Simulation summary

We ran HSE06 on r2SCAN geometries on an O atom (bonded to 3 In and 1 Zn at 2.02 to 2.16 Å) in low-density a-InGaZnO4 model with ρ = 4.75 g·cm⁻³ (defect-free, quenched sample 6) (remark: such values missed their lab check; a learned potential made the glass; the sign means little, as η is near 1) and found that its quadrupole coupling C_Q of ¹⁷O is -1.84 MHz.
We ran HSE06 on r2SCAN geometries on an O atom (bonded to 3 In; 3.92 Å from the defect) at an O vacancy (charge 0; the missing O was bonded to 4 In; nearest metals In at 1.9 Å, In at 2.1 Å, In at 2.3 Å, In at 3.0 Å and Ga at 3.2 Å) in amorphous indium gallium oxide with an atomic In:Ga ratio of 3:1 (remark: such values missed their lab check; a learned potential made the glass; it may ionize in a larger cell) and found that its quadrupole coupling C_Q of ¹⁷O is 4.16 MHz.
We ran r2SCAN on an O atom (bonded to 1 In and 3 Zn; 3.76 Å from the defect) at interstitial H (charge -1; as a hydroxyl; nearest metals Zn at 2.3 Å, In at 2.6 Å, In at 2.8 Å, Zn at 2.9 Å and In at 2.9 Å) in amorphous In-Ga-Zn-O (In:Ga:Zn = 5:1:6) (remark: such values missed their lab check; a learned potential made the glass; it may ionize in a larger cell; metals trap two of the electrons, and in HSE06 such forms are almost never as stable as charge +1) and found that its quadrupole coupling C_Q of ¹⁷O is 1.67 MHz and its field-gradient asymmetry η is 0.66.
We ran LAK on r2SCAN geometries on an O atom (bonded to 1 In and 2 Ga; to 2 In and 2 Ga without the defect; 3.60 Å from the defect) at interstitial H (charge -1; as a hydroxyl; nearest metals Ga at 2.4 Å, In at 2.6 Å, In at 2.7 Å, Ga at 2.8 Å and Ga at 2.9 Å) in amorphous indium gallium oxide with an atomic In:Ga ratio of 1:1 (remark: such values missed their lab check; a learned potential made the glass; the structure isn't a minimum in HSE06; metals trap two of the electrons, and in HSE06 such forms are almost never as stable as charge +1; includes a lasting rearrangement of the glass) and found that its quadrupole coupling C_Q of ¹⁷O is 4.54 MHz.
We ran r2SCAN with semicore states on an O atom (bonded to 2 In, 1 Ga and 1 Zn at 1.87 to 2.26 Å) in amorphous In-Ga-Zn-O (In:Ga:Zn = 2:1:2) (defect-free, quenched sample 3) (remark: such values missed their lab check; a learned potential made the glass) and found that its quadrupole coupling C_Q of ¹⁷O is 2.97 MHz.
We ran LAK on r2SCAN geometries on an O atom (bonded to 4 In; 3.88 Å from the defect) at an O vacancy holding two H (charge 0; as two H on metals; the missing O was bonded to 4 In; nearest metals In at 2.1 Å, In at 2.4 Å, In at 2.7 Å, In at 2.8 Å and In at 3.5 Å) in amorphous In2O3 (remark: such values missed their lab check; a learned potential made the glass; includes a lasting rearrangement of the glass) and found that its quadrupole coupling C_Q of ¹⁷O is -1.85 MHz.
When an O atom (bonded to 4 Zn; 3.87 Å from the defect) at interstitial H (charge -1; as H on metal; nearest metals Ga at 1.6 Å, Zn at 2.6 Å, Zn at 2.9 Å, Zn at 3.0 Å and Zn at 3.0 Å) in amorphous In-Ga-Zn-O (In:Ga:Zn = 1:1:4) is calculated with HSE06 on r2SCAN geometries (remark: such values missed their lab check; a learned potential made the glass; usually not the lowest form at this charge), the quadrupole coupling C_Q of ¹⁷O is 3.99 MHz.
When an O atom (bonded to 2 In and 1 Ga; 3.98 Å from the defect) at an O vacancy holding two H (charge +2; as one H on metal and a hydroxyl; the missing O was bonded to 1 In and 3 Zn; nearest metals Zn at 2.0 Å, Zn at 2.0 Å, In at 2.1 Å, Zn at 2.4 Å and Zn at 3.6 Å) in amorphous In-Ga-Zn oxide (In:Ga:Zn = 1:1:2) is calculated with LAK on r2SCAN geometries (remark: such values missed their lab check; a learned potential made the glass), the quadrupole coupling C_Q of ¹⁷O is 4.55 MHz.
When an O atom (bonded to 2 In and 1 Ga; 3.05 Å from the defect) at an O vacancy holding one H (charge +1; as H on metal; the missing O was bonded to 1 In, 1 Ga and 1 Zn; nearest metals Ga at 1.7 Å, Zn at 2.1 Å, In at 2.1 Å, In at 3.6 Å and In at 3.8 Å) in amorphous In-Ga-Zn-O (In:Ga:Zn = 2:1:1) is calculated with LAK on r2SCAN geometries (remark: such values missed their lab check; a learned potential made the glass), the quadrupole coupling C_Q of ¹⁷O is 4.94 MHz.
When an O atom (bonded to 4 Zn; 1.93 Å from the defect) at interstitial H (charge +1; as a hydroxyl; nearest metals Zn at 2.5 Å, Zn at 2.5 Å, Zn at 2.5 Å, Zn at 2.6 Å and Zn at 2.7 Å) in amorphous indium zinc oxide with an atomic In:Zn ratio of 1:5 is calculated with LAK on r2SCAN geometries (remark: such values missed their lab check; a learned potential made the glass), the quadrupole coupling C_Q of ¹⁷O is -1.92 MHz.
When an O atom (bonded to 3 In; 3.61 Å from the defect) at an O vacancy holding one H (charge +1; as H on metal; the missing O was bonded to 2 In and 1 Ga; nearest metals In at 2.0 Å, In at 2.2 Å, Ga at 2.9 Å, In at 3.3 Å and In at 3.9 Å) in amorphous In-Ga-Zn-O (In:Ga:Zn = 4:1:1) is calculated with r2SCAN (remark: such values missed their lab check; a learned potential made the glass; includes a lasting rearrangement of the glass), the quadrupole coupling C_Q of ¹⁷O is 5.49 MHz and the field-gradient asymmetry η is 0.38.
We ran LAK on r2SCAN geometries on an O atom (bonded to 3 In and 1 Zn; 2.92 Å from the defect) at interstitial H (charge +1; as a hydroxyl; nearest metals Zn at 2.3 Å, Zn at 2.3 Å, Zn at 2.5 Å, In at 2.6 Å and In at 2.7 Å) in amorphous In-Ga-Zn oxide (In:Ga:Zn = 3:1:2) (remark: such values missed their lab check; a learned potential made the glass) and found that its quadrupole coupling C_Q of ¹⁷O is 1.24 MHz.
We ran LAK on r2SCAN geometries on an O atom (bonded to 3 Ga; 2.59 Å from the defect) at an O vacancy (charge 0; the missing O was bonded to 3 Ga; nearest metals Ga at 1.5 Å, Ga at 1.6 Å, Ga at 2.3 Å, In at 3.1 Å and Ga at 3.4 Å) in amorphous In-Ga oxide (In:Ga = 1:5) (remark: such values missed their lab check; a learned potential made the glass) and found that its quadrupole coupling C_Q of ¹⁷O is 6.27 MHz.
When an O atom (bonded to 1 In and 2 Ga; 2.74 Å from the defect) at an O vacancy holding one H (charge -1; as H on metal; the missing O was bonded to 2 In and 2 Ga; nearest metals In at 1.5 Å, Zn at 1.7 Å, In at 2.3 Å, Ga at 2.8 Å and Ga at 3.7 Å) in amorphous In-Ga-Zn-O (In:Ga:Zn = 4:2:3) is calculated with LAK on r2SCAN geometries (remark: such values missed their lab check; a learned potential made the glass; metals trap two of the electrons, and in HSE06 such forms are almost never as stable as charge +1), the quadrupole coupling C_Q of ¹⁷O is 4.94 MHz.
When an O atom (bonded to 3 Ga at 1.85 to 1.93 Å) in amorphous In-Ga-Zn-O (In:Ga:Zn = 2:3:1) (defect-free, quenched sample 2) is calculated with LAK on r2SCAN geometries (remark: such values missed their lab check; a learned potential made the glass), the quadrupole coupling C_Q of ¹⁷O is 4.47 MHz.
When an O atom (bonded to 2 Ga and 2 Zn; 2.80 Å from the defect) at an O vacancy holding two H (charge 0; as two H on metals; the missing O was bonded to 1 Ga and 3 Zn; nearest metals Ga at 1.9 Å, Zn at 2.0 Å, Zn at 2.0 Å, Zn at 2.3 Å and Ga at 3.4 Å) in amorphous In-Ga-Zn-O (In:Ga:Zn = 1:3:6) is calculated with HSE06 on r2SCAN geometries (remark: such values missed their lab check; a learned potential made the glass; the sign means little, as η is near 1), the quadrupole coupling C_Q of ¹⁷O is 2.82 MHz.
When an O atom (bonded to 2 In and 1 Ga; 2.68 Å from the defect) at interstitial H (charge -1; as a hydroxyl; nearest metals Zn at 2.3 Å, Zn at 2.4 Å, Ga at 2.5 Å, In at 2.7 Å and In at 3.0 Å) in amorphous In-Ga-Zn-O (In:Ga:Zn = 1:2:1) is calculated with HSE06 on r2SCAN geometries (remark: such values missed their lab check; a learned potential made the glass; metals trap two of the electrons, and in HSE06 such forms are almost never as stable as charge +1), the quadrupole coupling C_Q of ¹⁷O is 4.64 MHz.
When an O atom (bonded to 1 In, 1 Ga and 1 Zn at 1.83 to 2.19 Å) in amorphous In-Ga-Zn-O (In:Ga:Zn = 2:2:1) (defect-free, quenched sample 1) is calculated with r2SCAN (remark: such values missed their lab check; a learned potential made the glass; the sign means little, as η is near 1), the quadrupole coupling C_Q of ¹⁷O is 5.21 MHz and the field-gradient asymmetry η is 0.92.
We ran LAK on r2SCAN geometries on an O atom (bonded to 2 In, 1 Ga and 1 Zn at 1.89 to 2.27 Å) in amorphous In-Ga-Zn-O (In:Ga:Zn = 5:1:3) (defect-free, quenched sample 3) (remark: such values missed their lab check; a learned potential made the glass) and found that its quadrupole coupling C_Q of ¹⁷O is 1.91 MHz.
When an O atom (bonded to 1 In and 3 Zn; 3.96 Å from the defect) at an O vacancy holding two H (charge +2; as one H on metal and a hydroxyl; the missing O was bonded to 2 In and 2 Zn; nearest metals Zn at 1.9 Å, In at 2.0 Å, In at 2.3 Å, Zn at 3.0 Å and Zn at 3.5 Å) in amorphous indium zinc oxide with an atomic In:Zn ratio of 1:2 is calculated with LAK on r2SCAN geometries (remark: such values missed their lab check; a learned potential made the glass; the sign means little, as η is near 1), the quadrupole coupling C_Q of ¹⁷O is -1.82 MHz.
We ran HSE06 on r2SCAN geometries on an O atom (bonded to 1 In and 3 Zn; 2.94 Å from the defect) at an O vacancy holding one H (charge -1; as H on metal; the missing O was bonded to 3 In and 1 Zn; nearest metals In at 1.7 Å, Zn at 2.0 Å, Zn at 2.2 Å, Zn at 2.7 Å and Zn at 3.0 Å) in amorphous indium zinc oxide with an atomic In:Zn ratio of 1:3 (remark: such values missed their lab check; a learned potential made the glass; it may ionize in a larger cell; metals trap two of the electrons, and in HSE06 such forms are almost never as stable as charge +1) and found that its quadrupole coupling C_Q of ¹⁷O is 4.23 MHz.
We ran r2SCAN on an O atom (bonded to 3 In; 1.69 Å from the defect) at interstitial H (charge +1; as a hydroxyl; nearest metals In at 2.6 Å, In at 2.6 Å, In at 2.8 Å, In at 2.9 Å and In at 3.1 Å) in amorphous In-Ga-Zn-O (In:Ga:Zn = 3:1:1) (remark: such values missed their lab check; a learned potential made the glass) and found that its quadrupole coupling C_Q of ¹⁷O is 4.05 MHz and its field-gradient asymmetry η is 0.83.
When an O atom (bonded to 1 In and 2 Ga at 1.85 to 2.20 Å) in amorphous In-Ga-Zn-O (In:Ga:Zn = 3:2:1) (defect-free, quenched sample 2) is calculated with HSE06 on r2SCAN geometries (remark: such values missed their lab check; a learned potential made the glass), the quadrupole coupling C_Q of ¹⁷O is 6.31 MHz.
When an O atom (bonded to 3 In and 1 Ga at 1.86 to 2.26 Å) in amorphous In-Ga-Zn-O (In:Ga:Zn = 1:3:2) (defect-free, quenched sample 1) is calculated with LAK on r2SCAN geometries (remark: such values missed their lab check; a learned potential made the glass), the quadrupole coupling C_Q of ¹⁷O is -2.78 MHz.
We ran r2SCAN on an O atom (bonded to 3 Ga; 3.26 Å from the defect) at an O vacancy holding one H (charge -1; as H on metal; the missing O was bonded to 3 Ga; nearest metals Ga at 1.6 Å, Ga at 1.8 Å, Ga at 2.1 Å, Ga at 3.4 Å and Ga at 3.4 Å) in amorphous gallium zinc oxide with an atomic Ga:Zn ratio of 5:1 (remark: such values missed their lab check; a learned potential made the glass; metals trap two of the electrons, and in HSE06 such forms are almost never as stable as charge +1) and found that its quadrupole coupling C_Q of ¹⁷O is 5.81 MHz and its field-gradient asymmetry η is 0.28.